DFT results

At the PBEsol level, a (001)-oriented V4SbSe8 surface (space group F-43m) (5.1-Å-thick slab) shows a DOS within ~0.2 eV of E_F of 0.496 states/eV per atom, a spin polarisation near the Fermi level of 25.40 % and a largest atomic spin magnetic moment of 0.953 μ_B.
At the PBEsol level, a (001)-oriented Cu6PdPt5 surface (space group P2/m) (13.0-Å-thick slab) shows a DOS within ~0.2 eV of E_F of 0.971 states/eV per atom.
At the HISS level, a (11-20) surface slab of Ga2Ir2ScMg (approximately 9 Å thick) (remark: doubtful) shows a DOS within ~0.2 eV of E_F of 0.332 states/eV per atom.
At the r2SCAN level, a (110)-oriented FeTi2 surface (space group I4/mmm) (12.5-Å-thick slab) shows a DOS within ~0.2 eV of E_F of 0.843 states/eV per atom.
According to HSE06, a (010)-oriented ordered Hf0.5Zr1.5S3 surface (space group C2/m) (5.3-Å-thick slab) has a DOS within ~0.2 eV of E_F of 0.214 states/eV per atom.
According to r2SCAN+SOC, ZrCu2Sn (space group P63/mmc) has a DOS within ~0.2 eV of E_F of 0.201 states/eV per atom.
According to r2SCAN+SOC, a (110)-oriented InPtZr surface (space group F-43m) (11.2-Å-thick slab) has a DOS within ~0.2 eV of E_F of 1.048 states/eV per atom.
At the GAM level, a (101)-oriented NiZr4P surface (space group P4/mcc) (8.1-Å-thick slab) shows a DOS within ~0.2 eV of E_F of 1.032 states/eV per atom.
At the r2SCAN level, a (110)-oriented Cu4Au surface (space group I4/mmm) (3.8-Å-thick slab) shows a DOS within ~0.2 eV of E_F of 0.353 states/eV per atom.
At the PBEsol level, a (010)-oriented In3ZrHf2 surface (space group Cmmm) (19.7-Å-thick slab) (remark: doubtful) shows a DOS within ~0.2 eV of E_F of 0.681 states/eV per atom.
According to HISS, InIr2Mg (space group Fm-3m) has a DOS within ~0.2 eV of E_F of 0.206 states/eV per atom and a mean Fermi velocity ⟨v_F⟩ of 12.33 10⁵ m/s.
According to GAM, a (110)-oriented Zn3Au2Rh surface (space group P4/mmm) (4.3-Å-thick slab) (remark: doubtful) has a DOS within ~0.2 eV of E_F of 0.540 states/eV per atom.